Relaxed structures from a DFT study of C on Si's site near the interface of SiO2 on 4H-SiC(11-20)

They can include metastable forms and reference structures, such as a clean host or a free molecule. Learned potentials proposed many of the starting structures, and made any amorphous part.

A periodic cell (C81H4O57Si105, charge +2), relaxed in HSE06:
247
Lattice="10.6618 0 0 0 10.0772 0 0.455 0.5969 26.1351" pbc="T T T"
O 6.539 0.165 0.087
C 8.185 2.201 0.462
Si 8.267 0.362 0.563
C 2.823 2.029 0.602
Si 2.789 0.12 0.67
Si 4.538 5.107 0.747
C 4.469 6.99 0.677
C 10.021 7.191 0.702
Si 6.247 7.451 0.665
C 1.055 9.492 0.745
Si 1.021 2.615 0.759
Si 6.341 2.675 0.768
C 0.924 4.506 0.763
C 6.322 4.55 0.836
Si 9.909 5.323 0.784
C 6.074 9.341 0.847
Si 1.148 7.645 0.892
Si 0.089 0.161 2.224
Si 3.675 2.627 2.21
Si 9.038 2.752 2.16
C 7.224 7.093 2.216
Si 9 7.765 2.197
C 8.912 9.677 2.15
C 0.111 2.043 2.251
C 5.457 1.981 2.258
C 3.655 4.506 2.257
C 9.015 4.626 2.271
Si 1.88 5.128 2.298
Si 7.23 5.194 2.33
Si 3.662 7.661 2.287
C 3.582 9.567 2.265
Si 5.315 0.114 2.396
C 1.934 6.998 2.373
C 8.113 2.086 3.699
Si 2.721 0.144 3.804
Si 8.084 0.197 3.758
C 2.767 2.032 3.751
Si 0.99 2.666 3.808
Si 6.33 2.667 3.8
C 0.985 4.547 3.819
C 6.322 4.555 3.818
Si 4.547 5.172 3.804
Si 9.885 5.215 3.819
C 4.575 7.07 3.786
C 9.863 7.12 3.756
Si 0.987 7.701 3.831
Si 6.338 7.702 3.8
C 0.953 9.59 3.767
C 6.323 9.585 3.815
Si 10.746 0.158 5.327
C 0.099 2.046 5.322
C 5.436 2.046 5.319
Si 3.655 2.668 5.314
Si 8.993 2.688 5.3
C 3.657 4.557 5.324
C 8.992 4.574 5.326
C 1.882 7.086 5.341
C 7.222 7.084 5.315
Si 3.659 7.706 5.33
Si 8.986 7.727 5.317
C 3.643 9.596 5.313
C 8.969 9.618 5.284
Si 5.42 0.155 5.355
Si 1.883 5.19 5.35
Si 7.216 5.192 5.355
Si 8.091 0.167 6.847
C 2.764 2.051 6.838
C 8.096 2.06 6.827
C 4.553 7.088 6.844
C 9.882 7.1 6.839
C 0.982 9.607 6.849
Si 2.758 0.158 6.862
Si 0.989 2.678 6.873
Si 6.321 2.68 6.869
C 0.994 4.566 6.87
C 6.324 4.566 6.869
Si 4.55 5.194 6.869
Si 9.883 5.204 6.868
Si 0.995 7.719 6.875
Si 6.326 7.715 6.86
C 6.318 9.603 6.858
C 5.429 2.056 8.393
C 10.759 2.059 8.401
Si 3.653 2.679 8.387
Si 8.986 2.685 8.386
C 3.662 4.567 8.393
C 8.994 4.573 8.386
Si 1.889 5.201 8.411
Si 7.22 5.202 8.405
C 1.89 7.096 8.392
C 7.223 7.095 8.377
Si 3.664 7.718 8.385
Si 8.995 7.724 8.387
C 3.653 9.606 8.382
C 8.983 9.613 8.37
Si 5.427 10.24 8.4
Si 10.758 10.244 8.398
C 2.759 2.054 9.904
C 8.091 2.062 9.914
Si 6.317 2.685 9.941
C 1.003 4.574 9.94
C 6.334 4.572 9.932
Si 4.56 5.201 9.934
Si 9.892 5.207 9.922
C 4.566 7.093 9.896
C 9.897 7.101 9.908
Si 1.005 7.727 9.931
Si 6.339 7.724 9.917
C 0.984 9.618 9.926
C 6.319 9.613 9.92
Si 2.76 10.24 9.925
Si 8.094 10.245 9.917
Si 0.987 2.687 9.953
Si 3.643 2.681 11.437
C 9.01 4.579 11.447
C 1.906 7.103 11.449
C 7.259 7.103 11.431
Si 3.679 7.713 11.427
C 8.983 9.622 11.442
C 5.417 2.066 11.475
C 10.747 2.081 11.504
Si 8.978 2.692 11.454
C 3.672 4.562 11.464
Si 1.907 5.21 11.478
Si 7.234 5.208 11.464
Si 9.027 7.736 11.451
C 3.652 9.603 11.45
Si 5.415 10.253 11.455
Si 10.756 10.259 11.472
C 2.711 2.04 12.913
C 4.63 7.037 12.889
Si 6.362 7.744 12.94
C 8.057 2.05 12.977
Si 6.304 2.691 13.03
C 1.061 4.625 13.046
C 6.356 4.573 13.013
Si 4.576 5.162 13.011
Si 9.932 5.236 12.959
C 9.935 7.118 12.987
Si 1.053 7.749 13
C 0.976 9.624 13.001
C 6.282 9.633 12.976
Si 2.742 10.238 12.983
Si 8.06 10.231 12.975
Si 0.994 2.728 13.056
Si 3.546 2.602 14.438
Si 8.953 2.739 14.416
Si 3.842 7.692 14.383
C 9.018 4.62 14.462
Si 7.268 5.309 14.483
C 2.059 7.216 14.514
C 7.243 7.168 14.481
Si 9.001 7.712 14.507
C 3.697 9.534 14.47
C 8.965 9.566 14.453
Si 10.673 10.224 14.502
C 10.696 2.045 14.577
C 5.335 2.052 14.558
C 3.707 4.506 14.607
Si 1.974 5.337 14.595
Si 5.422 10.235 14.56
H 8.468 9.941 15.354
H 2.856 2.085 15.636
O 4.743 7.281 15.721
O 0.939 5.081 15.821
O 9.678 6.941 15.834
O 3.038 9.497 15.774
O 6.181 9.485 15.811
O 8.425 2.357 15.939
O 5.468 2.694 15.855
O 6.424 5.021 15.851
Si 9.995 5.336 15.893
Si 6.276 7.843 15.936
Si 1.772 8.424 15.929
O 0.538 9.467 15.853
O 0.309 2.46 15.958
Si 4.992 4.279 15.997
Si 9.657 2.844 16.894
O 9.573 4.453 17.198
O 1.706 7.621 17.321
O 6.935 7.544 17.398
O 4.45 4.575 17.487
O 9.649 2.107 18.3
Si 7.18 8.234 18.838
Si 1.782 7.816 18.906
O 8.64 8.962 18.899
Si 4.677 4.293 19.043
O 5.879 9.172 19.103
O 3.37 8.005 19.217
O 0.696 8.976 19.278
O 4.445 2.739 19.374
O 6.199 4.561 19.527
O 3.641 10.417 19.599
O 1.418 6.518 19.814
Si 4.433 9.054 19.811
Si 9.397 2.206 19.871
O 3.677 5.173 19.933
Si 9.897 9.296 19.875
O 7.199 7.226 20.096
Si 3.576 1.761 20.276
O 2.05 2.236 20.33
O 7.9 2.66 20.265
O 9.736 0.733 20.402
O 10.346 3.244 20.644
Si 7.035 3.926 20.748
Si 2.459 5.761 20.8
Si 1.125 3.086 21.317
O 9.807 8.493 21.287
O 7.868 5.133 21.428
O 4.664 8.732 21.39
O 1.702 4.563 21.568
Si 7.166 6.584 21.558
O 4.164 1.628 21.795
O 6.068 3.401 21.944
O 3.04 6.725 21.969
O 5.66 6.436 22.136
Si 4.422 7.458 22.353
Si 5.278 2.276 22.722
O 7.92 7.491 22.684
Si 9.078 8.586 22.686
O 1.081 2.305 22.757
O 8.373 10.125 22.893
O 6.442 1.063 23.055
C 7.704 1.059 23.272
O 8.296 2.034 23.83
O 4.405 7.946 23.9
O 10.121 8.375 23.89
O 10.138 3.825 23.997
O 4.641 2.74 24.107
Si 0.94 3.124 24.134
O 2.334 3.943 24.335
O 7.61 4.546 24.399
Si 8.771 3.432 24.755
Si 3.708 3.564 25.147
Si 3.944 8.318 25.385
Si 10.312 8.946 25.384
O 4.368 5.001 25.534
Si 7.731 5.743 25.526
O 7.393 7.35 25.458
O 0.933 9.967 25.54
O 9.098 10.012 25.524
O 0.763 2.455 25.605
O 3.998 9.963 25.582
H 6.069 2.903 25.697
O 9.345 5.576 25.689
O 2.436 7.768 25.679
H 1.913 5.501 26.03

A periodic cell (C81H4O57Si105, charge +1, net moment 1 μB), relaxed in HSE06:
247
Lattice="10.6618 0 0 0 10.0772 0 0.455 0.5969 26.1351" pbc="T T T"
C 8.071 2.082 0.508
C 2.822 2.045 0.608
Si 2.788 0.128 0.65
Si 8.058 0.197 0.735
Si 4.556 5.157 0.736
C 4.521 7.043 0.657
C 10.02 7.191 0.728
Si 6.315 7.572 0.672
C 6.282 9.494 0.689
Si 1.022 2.619 0.782
Si 6.295 2.708 0.785
C 0.929 4.512 0.782
C 6.326 4.573 0.848
Si 9.911 5.321 0.799
C 1.05 9.497 0.763
Si 1.15 7.649 0.89
Si 0.101 0.153 2.238
Si 3.683 2.646 2.21
Si 9.009 2.709 2.154
C 7.248 7.089 2.233
Si 9.021 7.748 2.24
C 3.661 9.592 2.22
C 8.973 9.64 2.233
Si 5.433 0.142 2.283
C 0.104 2.037 2.263
C 5.451 2.019 2.28
C 3.67 4.529 2.251
C 9.014 4.599 2.276
Si 1.898 5.144 2.3
Si 7.238 5.207 2.335
Si 3.701 7.688 2.261
C 1.962 7.015 2.37
C 8.118 2.071 3.722
Si 2.777 0.148 3.77
Si 8.109 0.178 3.786
C 2.777 2.04 3.751
Si 0.997 2.664 3.806
Si 6.339 2.672 3.805
C 1.003 4.546 3.823
C 6.336 4.558 3.828
Si 4.564 5.183 3.796
Si 9.899 5.197 3.818
C 4.595 7.08 3.781
C 9.897 7.099 3.781
Si 1.018 7.703 3.829
Si 6.361 7.712 3.788
C 1.002 9.592 3.771
C 6.342 9.596 3.791
Si 0.118 0.155 5.322
Si 5.446 0.154 5.328
C 0.114 2.045 5.33
C 5.448 2.047 5.327
Si 3.67 2.67 5.306
Si 9.005 2.681 5.301
C 3.674 4.56 5.324
C 9.007 4.567 5.335
Si 1.901 5.19 5.347
C 1.907 7.085 5.348
C 7.242 7.089 5.319
Si 3.684 7.71 5.318
Si 9.01 7.72 5.324
C 3.67 9.599 5.305
C 9.001 9.611 5.309
Si 7.232 5.196 5.352
Si 2.782 0.158 6.849
C 2.781 2.052 6.839
C 8.112 2.057 6.838
C 4.574 7.09 6.844
Si 8.114 0.163 6.852
Si 1.005 2.677 6.87
Si 6.336 2.678 6.866
C 1.011 4.565 6.874
C 6.341 4.566 6.874
Si 4.568 5.196 6.863
Si 9.9 5.2 6.867
C 9.904 7.096 6.853
Si 1.017 7.717 6.874
Si 6.347 7.717 6.855
C 1.007 9.606 6.855
C 6.339 9.605 6.853
C 5.446 2.057 8.398
C 10.776 2.059 8.406
Si 3.669 2.679 8.382
Si 9.002 2.684 8.387
C 3.679 4.568 8.394
C 9.011 4.572 8.392
Si 1.906 5.201 8.408
Si 7.237 5.202 8.402
C 1.91 7.096 8.398
C 7.242 7.096 8.382
Si 3.684 7.718 8.379
Si 9.014 7.723 8.389
C 3.673 9.607 8.381
C 9.004 9.612 8.382
Si 5.448 10.24 8.391
Si 10.778 10.243 8.395
C 2.775 2.055 9.905
C 8.108 2.062 9.92
Si 6.333 2.685 9.94
C 1.02 4.574 9.943
C 6.35 4.573 9.936
Si 4.576 5.201 9.93
Si 9.908 5.207 9.921
C 4.583 7.094 9.898
C 9.915 7.101 9.916
Si 1.023 7.727 9.93
Si 6.357 7.725 9.915
C 1.003 9.619 9.93
C 6.336 9.614 9.921
Si 2.779 10.24 9.919
Si 8.112 10.245 9.918
Si 1.003 2.687 9.951
Si 3.658 2.681 11.435
C 7.275 7.105 11.436
Si 3.696 7.714 11.425
C 8.999 9.623 11.448
C 5.433 2.067 11.478
C 10.762 2.082 11.508
Si 8.993 2.693 11.456
C 3.688 4.563 11.464
C 9.026 4.58 11.451
Si 1.923 5.211 11.476
Si 7.249 5.209 11.463
C 1.923 7.104 11.454
Si 9.043 7.737 11.452
C 3.669 9.604 11.451
Si 5.432 10.253 11.451
Si 10.772 10.26 11.471
C 2.725 2.041 12.913
C 4.645 7.039 12.892
Si 6.377 7.745 12.941
C 8.072 2.052 12.983
Si 6.319 2.692 13.03
C 1.076 4.627 13.048
C 6.371 4.575 13.016
Si 4.591 5.163 13.007
Si 9.946 5.237 12.96
C 9.95 7.119 12.992
Si 1.068 7.75 13.001
C 0.991 9.626 13.003
C 6.297 9.635 12.978
Si 2.757 10.239 12.982
Si 8.075 10.232 12.976
Si 1.008 2.729 13.057
Si 3.56 2.604 14.435
Si 8.967 2.741 14.422
Si 3.855 7.693 14.384
C 9.031 4.622 14.466
Si 7.281 5.311 14.486
C 2.073 7.218 14.519
C 7.257 7.171 14.486
Si 9.015 7.713 14.51
C 3.71 9.535 14.472
C 8.979 9.567 14.456
Si 10.687 10.227 14.501
C 10.71 2.048 14.582
C 5.348 2.054 14.558
C 3.72 4.508 14.602
Si 1.987 5.338 14.594
Si 5.436 10.236 14.559
H 8.485 9.943 15.359
H 2.872 2.09 15.635
O 4.755 7.285 15.723
O 0.953 5.081 15.821
O 9.692 6.942 15.837
O 3.052 9.498 15.777
O 6.194 9.488 15.813
O 8.441 2.36 15.947
O 5.48 2.697 15.855
O 6.434 5.023 15.853
Si 10.01 5.337 15.894
Si 6.289 7.846 15.941
Si 1.783 8.428 15.933
O 0.553 9.475 15.853
O 0.323 2.458 15.966
Si 5 4.282 15.992
Si 9.672 2.845 16.905
O 9.59 4.456 17.201
O 1.693 7.635 17.328
O 6.94 7.549 17.405
O 4.437 4.583 17.471
O 9.662 2.119 18.316
Si 1.755 7.821 18.918
Si 7.164 8.233 18.855
O 8.617 8.971 18.927
Si 4.65 4.298 19.031
O 5.853 9.162 19.103
O 3.341 8.017 19.226
O 0.663 8.97 19.3
O 4.372 2.753 19.355
O 6.178 4.543 19.498
O 3.627 10.426 19.595
O 1.393 6.512 19.808
Si 4.41 9.06 19.821
Si 9.38 2.213 19.886
O 3.664 5.201 19.91
Si 9.87 9.297 19.915
O 7.185 7.217 20.102
O 7.871 2.654 20.243
Si 3.518 1.77 20.268
O 1.982 2.219 20.312
O 9.719 0.742 20.419
O 10.309 3.255 20.676
Si 7 3.913 20.735
Si 2.444 5.763 20.793
Si 1.097 3.082 21.333
O 9.774 8.506 21.328
O 7.838 5.114 21.415
O 4.642 8.736 21.394
O 1.701 4.554 21.55
Si 7.146 6.567 21.566
O 4.081 1.665 21.791
O 6.008 3.403 21.906
O 3.018 6.731 21.957
O 5.632 6.43 22.117
Si 4.402 7.457 22.358
Si 5.219 2.289 22.711
O 7.911 7.447 22.696
Si 9.033 8.581 22.731
O 1.075 2.312 22.771
O 6.357 1.046 22.947
O 8.272 10.082 22.91
C 7.595 1.023 23.263
O 8.162 1.999 23.833
O 4.388 7.932 23.896
O 10.074 8.405 23.935
O 10.065 3.716 24.034
O 4.609 2.788 24.088
Si 0.908 3.107 24.168
O 2.294 3.953 24.351
O 7.602 4.519 24.447
Si 8.695 3.329 24.803
Si 3.689 3.597 25.159
Si 3.939 8.336 25.384
Si 10.246 8.982 25.438
O 4.347 5.039 25.538
Si 7.752 5.749 25.548
O 7.444 7.362 25.484
O 3.865 9.973 25.504
O 0.764 2.449 25.64
O 0.893 9.972 25.571
O 9.026 10.037 25.575
O 6.358 0.595 25.703
H 5.972 2.961 25.742
O 9.366 5.556 25.7
O 2.443 7.745 25.692
H 1.913 5.504 26.046

A periodic cell (C81H4O57Si105), relaxed in HSE06:
247
Lattice="10.6618 0 0 0 10.0772 0 0.455 0.5969 26.1351" pbc="T T T"
C 6.44 9.519 0.512
Si 2.807 0.13 0.635
C 2.823 2.053 0.6
C 8.077 2.089 0.569
Si 6.349 7.606 0.617
Si 8.125 0.205 0.738
Si 4.569 5.169 0.723
C 4.557 7.057 0.651
C 10.052 7.203 0.742
Si 1.022 2.616 0.786
Si 6.312 2.71 0.801
C 0.934 4.511 0.792
C 6.333 4.571 0.832
Si 9.92 5.332 0.783
C 1.09 9.486 0.751
Si 1.18 7.643 0.898
Si 5.464 0.129 2.137
Si 0.119 0.153 2.216
Si 3.694 2.649 2.194
Si 9.015 2.718 2.15
C 3.686 4.534 2.246
C 7.264 7.109 2.204
Si 3.727 7.693 2.246
Si 9.044 7.758 2.234
C 3.69 9.596 2.194
C 0.113 2.039 2.273
C 5.454 2.014 2.275
C 9.023 4.612 2.27
Si 1.913 5.144 2.296
Si 7.245 5.22 2.309
C 9.004 9.643 2.253
C 1.99 7.013 2.38
Si 2.806 0.152 3.744
C 2.79 2.045 3.744
C 8.131 2.078 3.729
C 6.358 9.605 3.715
Si 8.127 0.183 3.771
Si 1.009 2.665 3.8
Si 6.35 2.67 3.789
C 1.015 4.547 3.823
C 6.349 4.563 3.815
Si 4.579 5.187 3.783
Si 9.911 5.203 3.806
C 4.615 7.086 3.774
C 9.916 7.103 3.783
Si 1.038 7.707 3.823
Si 6.381 7.722 3.756
C 1.03 9.596 3.755
Si 0.135 0.158 5.303
Si 5.463 0.159 5.276
C 0.126 2.048 5.329
C 5.461 2.051 5.317
Si 3.683 2.674 5.292
Si 9.016 2.685 5.294
C 3.687 4.564 5.318
C 9.019 4.572 5.33
Si 1.913 5.194 5.339
Si 7.243 5.2 5.334
C 1.924 7.089 5.348
C 7.255 7.096 5.303
Si 3.701 7.714 5.304
Si 9.026 7.725 5.314
C 3.689 9.603 5.289
C 9.015 9.616 5.305
Si 2.799 0.161 6.832
Si 8.128 0.167 6.839
C 2.794 2.055 6.832
C 8.124 2.061 6.836
C 4.587 7.094 6.839
Si 6.36 7.722 6.836
C 1.022 9.609 6.845
C 6.351 9.61 6.823
Si 1.017 2.679 6.861
Si 6.348 2.681 6.853
C 1.023 4.568 6.871
C 6.354 4.57 6.864
Si 4.58 5.2 6.852
Si 9.912 5.204 6.859
C 9.916 7.1 6.85
Si 1.03 7.721 6.867
C 5.457 2.06 8.389
C 10.787 2.062 8.402
Si 3.68 2.682 8.371
Si 9.012 2.688 8.38
C 3.69 4.571 8.389
C 9.021 4.576 8.388
Si 1.916 5.204 8.402
Si 7.246 5.206 8.392
C 1.921 7.1 8.398
C 7.251 7.101 8.374
Si 3.696 7.721 8.372
Si 9.025 7.727 8.382
C 3.685 9.61 8.372
C 9.014 9.616 8.376
Si 5.46 10.243 8.368
Si 10.79 10.246 8.384
C 2.786 2.058 9.899
C 8.117 2.066 9.917
Si 1.012 2.69 9.944
Si 6.343 2.687 9.931
C 1.03 4.578 9.94
C 6.36 4.576 9.93
Si 4.585 5.204 9.924
Si 9.917 5.21 9.916
C 4.591 7.098 9.897
C 9.923 7.105 9.914
Si 1.032 7.73 9.928
Si 6.366 7.728 9.907
C 1.013 9.621 9.924
C 6.345 9.618 9.909
Si 2.79 10.242 9.911
Si 8.121 10.248 9.91
Si 3.667 2.683 11.429
C 9.034 4.583 11.448
C 7.279 7.108 11.436
Si 3.704 7.716 11.426
Si 9.05 7.739 11.449
C 9.005 9.626 11.444
Si 5.44 10.255 11.444
C 5.442 2.07 11.472
C 10.771 2.084 11.501
Si 9.001 2.695 11.453
C 3.696 4.566 11.461
Si 1.931 5.215 11.473
Si 7.256 5.211 11.458
C 1.93 7.108 11.459
C 3.676 9.606 11.45
Si 10.781 10.262 11.463
C 2.733 2.042 12.908
C 4.646 7.042 12.899
Si 6.38 7.746 12.945
C 8.08 2.055 12.983
Si 1.016 2.732 13.047
Si 6.327 2.693 13.026
C 1.082 4.631 13.045
C 6.377 4.577 13.013
Si 4.596 5.165 13.007
Si 9.951 5.24 12.958
C 9.955 7.122 12.991
Si 1.074 7.752 13.01
C 0.997 9.628 12.998
C 6.301 9.636 12.976
Si 2.763 10.239 12.984
Si 8.079 10.235 12.973
Si 3.568 2.604 14.43
Si 8.976 2.745 14.425
Si 3.856 7.694 14.399
C 9.035 4.626 14.463
Si 7.283 5.312 14.487
C 2.072 7.222 14.542
C 7.26 7.172 14.491
Si 9.018 7.716 14.508
C 3.708 9.534 14.487
C 8.985 9.57 14.45
Si 10.692 10.235 14.491
C 5.356 2.051 14.553
C 10.72 2.056 14.568
C 3.725 4.506 14.6
Si 1.993 5.339 14.596
Si 5.44 10.232 14.564
H 8.493 9.947 15.354
H 2.882 2.084 15.628
O 4.762 7.282 15.733
O 5.488 2.693 15.849
O 0.958 5.084 15.82
O 9.699 6.947 15.832
O 0.559 9.499 15.845
O 3.057 9.487 15.799
O 6.201 9.483 15.815
O 0.344 2.469 15.946
O 6.434 5.019 15.851
Si 10.014 5.341 15.892
O 8.467 2.357 15.953
Si 5.001 4.276 15.998
Si 6.297 7.841 15.962
Si 1.771 8.434 15.971
Si 9.704 2.847 16.908
O 9.596 4.46 17.193
O 6.95 7.53 17.42
O 1.595 7.691 17.386
O 4.418 4.564 17.465
O 9.755 2.132 18.314
Si 7.105 8.172 18.912
Si 4.588 4.279 19.038
Si 1.615 7.782 18.997
O 8.5 9.004 19.017
O 5.742 9.026 19.102
O 3.188 8.014 19.312
O 4.218 2.76 19.361
O 6.114 4.467 19.506
O 0.485 8.84 19.482
O 3.62 10.416 19.595
O 1.312 6.416 19.821
Si 9.387 2.232 19.876
O 3.641 5.252 19.876
Si 4.32 9.016 19.859
O 7.852 2.628 20.1
O 7.174 7.14 20.143
Si 9.71 9.305 20.072
Si 3.433 1.739 20.301
O 1.874 2.115 20.322
O 9.736 0.785 20.431
O 10.272 3.284 20.709
Si 6.944 3.795 20.724
Si 2.411 5.722 20.799
Si 1.057 3.029 21.358
O 7.769 4.99 21.417
O 4.579 8.698 21.421
O 1.747 4.467 21.546
O 9.418 8.685 21.521
Si 7.112 6.451 21.601
O 3.963 1.652 21.823
O 5.997 3.197 21.869
O 2.961 6.695 21.971
O 5.568 6.362 22.092
Si 4.361 7.404 22.367
Si 5.154 2.178 22.765
O 1.048 2.278 22.8
O 7.894 7.201 22.793
Si 8.761 8.549 22.981
O 6.056 0.903 23.205
O 7.785 9.699 23.573
O 4.377 7.877 23.904
O 7.93 1.832 24.047
O 4.53 2.902 24.049
O 10.016 8.34 23.991
C 7.106 0.713 24.06
O 9.947 3.542 24.058
Si 0.824 3.051 24.201
O 2.181 3.966 24.392
O 7.583 4.457 24.48
Si 8.56 3.145 24.808
Si 3.62 3.641 25.142
O 6.436 10.579 25.321
Si 3.955 8.324 25.384
Si 10.332 8.987 25.427
O 4.3 5.069 25.549
Si 7.786 5.715 25.521
O 7.462 7.335 25.474
O 1.052 9.889 25.513
O 3.872 9.959 25.5
O 9.297 10.194 25.61
O 0.752 2.403 25.683
O 9.4 5.586 25.671
O 2.481 7.698 25.726
H 5.996 2.877 25.771
H 1.917 5.503 26.057

A periodic cell (C81H4O57Si105), relaxed in HSE06:
247
Lattice="10.6618 0 0 0 10.0772 0 0.455 0.5969 26.1351" pbc="T T T"
C 2.839 2.07 0.615
C 8.135 2.277 0.577
Si 2.815 0.157 0.654
Si 4.586 5.213 0.724
C 4.6 7.129 0.66
C 10.041 7.219 0.737
Si 6.42 7.705 0.694
C 1.063 9.518 0.74
Si 1.029 2.637 0.785
Si 6.349 2.783 0.84
C 0.945 4.531 0.792
C 6.336 4.636 0.849
Si 9.929 5.347 0.819
Si 1.171 7.676 0.901
C 6.737 9.596 0.964
Si 10.683 0.175 2.161
Si 3.706 2.68 2.211
Si 9.012 2.732 2.181
C 3.691 4.571 2.246
Si 9.011 7.752 2.247
C 3.73 9.631 2.206
Si 5.535 0.19 2.286
C 0.105 2.054 2.268
C 5.477 2.07 2.316
C 9.026 4.63 2.304
Si 1.917 5.172 2.302
C 7.255 7.096 2.272
Si 3.739 7.728 2.26
C 8.86 9.597 2.265
Si 7.245 5.233 2.351
C 1.991 7.046 2.382
Si 2.788 0.177 3.744
C 0.982 9.619 3.73
Si 8.081 0.195 3.797
C 2.789 2.069 3.753
C 8.125 2.091 3.759
Si 1.003 2.677 3.802
Si 6.351 2.699 3.836
C 1.015 4.564 3.827
Si 4.575 5.211 3.8
Si 9.909 5.22 3.831
C 4.607 7.108 3.795
C 9.912 7.117 3.798
Si 1.025 7.729 3.826
Si 6.372 7.741 3.811
C 6.344 4.582 3.85
C 6.328 9.624 3.853
Si 0.118 0.175 5.307
C 0.121 2.065 5.338
Si 3.673 2.693 5.312
Si 9.01 2.697 5.316
C 3.678 4.583 5.331
Si 1.905 5.211 5.349
C 7.251 7.111 5.344
Si 3.685 7.733 5.322
Si 9.02 7.742 5.331
C 3.654 9.623 5.309
C 9.004 9.632 5.324
Si 5.433 0.178 5.354
C 5.448 2.07 5.355
C 9.014 4.585 5.354
Si 7.24 5.218 5.365
C 1.909 7.109 5.356
C 2.782 2.071 6.85
Si 2.776 0.176 6.852
Si 8.113 0.181 6.862
C 8.115 2.074 6.859
Si 1.007 2.694 6.875
Si 6.338 2.697 6.884
C 1.015 4.583 6.883
C 6.345 4.585 6.89
Si 4.571 5.215 6.868
Si 9.904 5.218 6.879
C 4.575 7.11 6.854
C 9.907 7.113 6.869
Si 1.018 7.735 6.878
Si 6.35 7.737 6.869
C 1.004 9.624 6.855
C 6.335 9.624 6.878
C 5.446 2.072 8.417
C 10.776 2.074 8.417
Si 3.67 2.694 8.389
Si 9.002 2.698 8.4
C 3.681 4.583 8.403
C 9.013 4.586 8.408
Si 1.907 5.216 8.414
Si 7.238 5.218 8.415
C 1.911 7.112 8.408
C 7.243 7.111 8.4
Si 3.685 7.734 8.386
Si 9.016 7.737 8.4
C 3.671 9.623 8.389
C 9.002 9.626 8.397
Si 5.447 10.255 8.407
Si 10.776 10.257 8.397
C 2.775 2.066 9.915
C 8.107 2.074 9.937
Si 4.576 5.213 9.938
Si 9.908 5.218 9.934
C 4.583 7.106 9.909
C 9.915 7.112 9.931
Si 1.023 7.738 9.938
Si 6.357 7.736 9.929
C 1.001 9.63 9.938
C 6.335 9.625 9.939
Si 2.778 10.251 9.926
Si 8.111 10.256 9.931
Si 1.002 2.697 9.96
Si 6.333 2.696 9.954
C 1.02 4.585 9.953
C 6.35 4.585 9.95
Si 3.656 2.689 11.444
Si 3.695 7.721 11.434
C 5.431 2.075 11.493
C 10.761 2.089 11.52
Si 8.992 2.7 11.471
C 3.686 4.571 11.472
C 9.025 4.588 11.465
Si 1.921 5.218 11.485
Si 7.248 5.216 11.476
C 1.921 7.112 11.465
C 7.273 7.112 11.453
Si 9.042 7.744 11.466
C 3.667 9.612 11.462
C 8.997 9.63 11.463
Si 5.431 10.26 11.467
Si 10.771 10.267 11.48
C 2.722 2.044 12.921
C 4.644 7.043 12.901
C 8.072 2.056 13.001
Si 6.318 2.695 13.044
C 6.369 4.578 13.029
Si 4.589 5.167 13.014
Si 9.941 5.241 12.975
C 9.946 7.123 13.008
Si 6.376 7.748 12.958
Si 1.064 7.753 13.012
C 0.988 9.63 13.014
C 6.295 9.638 12.995
Si 2.754 10.242 12.992
Si 8.074 10.236 12.992
Si 1.005 2.732 13.069
C 1.072 4.63 13.057
Si 3.558 2.604 14.441
Si 8.966 2.742 14.443
Si 3.85 7.694 14.392
C 9.026 4.622 14.482
Si 7.274 5.311 14.503
C 2.07 7.217 14.526
C 7.251 7.171 14.506
Si 9.011 7.711 14.53
C 3.706 9.536 14.483
C 8.977 9.567 14.472
Si 10.686 10.226 14.515
C 10.71 2.048 14.599
C 5.346 2.051 14.569
C 3.716 4.507 14.602
Si 1.984 5.338 14.601
Si 5.434 10.233 14.577
H 8.483 9.943 15.375
H 2.869 2.093 15.641
O 4.745 7.28 15.731
O 0.951 5.075 15.827
O 3.047 9.496 15.788
O 6.186 9.479 15.833
O 5.471 2.697 15.865
O 6.42 5.02 15.865
Si 10.007 5.328 15.912
O 9.688 6.934 15.854
Si 1.782 8.419 15.948
O 0.551 9.467 15.863
O 0.321 2.449 15.985
O 8.442 2.356 15.965
Si 4.984 4.281 15.999
Si 6.278 7.835 15.968
Si 9.672 2.826 16.937
O 9.594 4.442 17.217
O 1.697 7.61 17.33
O 6.908 7.51 17.43
O 4.374 4.569 17.455
O 9.662 2.089 18.337
Si 1.745 7.78 18.927
Si 7.141 8.151 18.907
Si 4.576 4.237 19.013
O 8.598 8.873 18.953
O 5.839 9.094 19.149
O 3.325 7.985 19.237
O 4.172 2.72 19.314
O 0.642 8.913 19.297
O 6.124 4.386 19.425
O 3.622 10.382 19.66
O 1.383 6.463 19.803
Si 9.319 2.113 19.909
O 3.666 5.199 19.907
Si 4.394 9.01 19.866
Si 9.85 9.2 19.948
O 7.155 7.118 20.14
O 7.782 2.497 20.179
Si 3.381 1.733 20.286
O 1.818 2.099 20.285
O 9.71 0.651 20.417
O 10.192 3.182 20.733
Si 6.912 3.748 20.688
Si 2.422 5.701 20.792
Si 1.005 3.007 21.336
O 7.777 4.935 21.343
O 9.778 8.367 21.326
O 4.613 8.652 21.429
O 1.663 4.468 21.485
Si 7.142 6.395 21.582
O 3.864 1.735 21.829
O 5.876 3.321 21.839
O 2.998 6.638 21.98
O 5.626 6.353 22.154
Si 4.384 7.366 22.388
O 6.222 0.933 22.609
Si 5.147 2.18 22.683
O 8.025 7.123 22.722
Si 8.991 8.404 22.722
O 7.997 9.744 22.66
O 1.034 2.289 22.794
C 6.898 10.124 23.304
O 4.349 7.872 23.911
O 10.075 8.336 23.914
O 10.069 3.767 24.034
O 4.652 2.728 24.113
Si 0.893 3.121 24.172
O 2.317 3.933 24.337
O 7.606 4.657 24.431
O 6.545 9.696 24.369
O 8.021 1.995 24.483
Si 8.687 3.459 24.851
Si 3.72 3.591 25.142
Si 3.989 8.376 25.393
Si 10.304 8.978 25.389
O 4.378 5.04 25.542
O 7.548 7.453 25.549
O 1 9.922 25.514
O 3.919 10.017 25.509
O 9.199 10.107 25.459
O 0.77 2.464 25.647
Si 7.787 5.836 25.559
O 9.398 5.607 25.709
O 2.509 7.758 25.743
H 6.048 2.85 25.831
Si 8.227 1.188 25.966
H 1.926 5.519 26.052
